First-principles data

PbAu2Ca6Cs2Sb3 in No. 99, element: Cs
functional: r²SCAN+rVV10, harmonic
r2SCAN rms vibrational amplitude of Cs per Cartesian direction at 298 K: 0.164 Å

1T-VCl2
functional: r²SCAN+rVV10
magnetic moment: 0.0 Bohr magnetons per atom

CuGe2P3 in No. 9, (13-1)-oriented surface
functional: r²SCAN
remark: may be polar
surface energy: 0.9 J/m²

Zn2ScSbO6 in R3
functional: r²SCAN
bulk modulus K: 189 GPa

Sc6Cs2S9 in No. 162
functional: r²SCAN+rVV10
D_calc: 3.40 g cm⁻³
energy above the lowest-energy combination of other phases: 14 meV atom⁻¹
cohesion energy: 5.34 eV/atom
density of states at the Fermi level: 0.29 per eV per atom

In4Pt2Th5 in No. 55
functional: r²SCAN
remark: the magnetic order is undecided
magnetic moment: 0.0 Bohr magnetons per atom

AlMgLa3O7 in No. 173
functional: r²SCAN+U
D_calc: 5.76 g cm⁻³
energy above the lowest-energy combination of other phases: 74 meV atom⁻¹

Ga3IO8 in No. 113
functional: r²SCAN+rVV10
bulk modulus K: 205 GPa

CuYO3 in No. 62
functional: r²SCAN+U
volume: 11 A^3/atom

V5O8(PO4)3 in P4/n
functional: r²SCAN
ΔE_f: -2.4 eV/atom

ZnFe2Se4O16 in No. 2, (001)-oriented surface
functional: the study of adsorption in HSE06+D4 (starting from r²SCAN's structures)
H2O adsorption energy (HSE06+D4): -0.96 eV
NH3 adsorption energy (HSE06+D4): -1.42 eV
E_ads(H2O) − E_ads(NH3) (HSE06+D4): 0.46 eV

Hg6NbCsP13 in No. 147
functional: r²SCAN+rVV10
ΔE_f: 0.0 eV/atom

AlGaTi3C2 in No. 160
functional: r²SCAN
ΔE_f: -0.8 eV/atom

TiZr2N4 in No. 10, (111)-oriented surface
functional: r²SCAN
surface energy: 0.7 J/m²

BiLaO3 in No. 12
functional: LAK
ΔE_f: -2.5 eV/atom

chalcopyrite AlGaAs2
functional: r²SCAN
computed energy band gap: 1.8 eV

Al7Cu3Co5Si in No. 160
functional: r²SCAN
D_calc: 6.16 g cm⁻³
energy above the lowest-energy combination of other phases: 65 meV atom⁻¹
cohesion energy: 4.44 eV/atom
density of states at the Fermi level: 0.39 per eV per atom

PbLa6O20P4 in No. 2
functional: r²SCAN
magnetic moment: 0.0 Bohr magnetons per atom

K2N2O5 in No. 1
functional: HSE
computed smallest direct gap: 4.58 eV

WZr2Si2 in No. 127
functional: r²SCAN
bulk modulus K: 181 GPa

Ir8Ta in No. 139
functional: r²SCAN
ΔE_f: -0.3 eV/atom

RbSrSb in P4/nmm
functional: HSE
computed smallest direct gap: 1.92 eV
computed band-gap energy (incl. SOC): 1.78 eV

Mg2K3Cl7 in No. 139
functional: HSE
computed energy band gap: 6.2 eV

LuLi3Cl6 in No. 5, (001)-oriented surface
functional: r²SCAN
E_ads of CO (this calculation's functional): -0.32 eV

Bi2Se in No. 164
functional: GGA-PBEsol
D_calc: 8.94 g cm⁻³
density of states at the Fermi level: 0.15 per eV per atom

Re3ZnN6 in No. 193
functional: r²SCAN
magnetic moment: 0.0 Bohr magnetons per atom

ZnCo9Ge2 in No. 194
functional: r²SCAN
bulk modulus K: 182 GPa

Ni2Co in No. 164, H_i
functional: r²SCAN
binding energy of a single interstitial H atom: -0.19 eV
volume occupied by a single inserted H atom: 2.2 Å^3
net spin moment change of the simulation cell after inserting one hydrogen atom: -0.52 Bohr magnetons
drop in the cell's total magnetization with one H atom added: 0.52 Bohr magnetons

TaO2F in No. 187
functional: r²SCAN
volume: 16 A^3/atom

Nb3BiAg3Na9O16 in No. 160
functional: r²SCAN
bulk modulus K: 76 GPa

GeI2 in No. 176
functional: r²SCAN+rVV10
shear modulus μ: 2 GPa
tensile modulus: 7 GPa

Ti2ScMnO6 in No. 146
functional: r²SCAN
D_calc: 4.46 g cm⁻³
energy above the lowest-energy combination of other phases: 46 meV atom⁻¹
cohesion energy: 6.49 eV/atom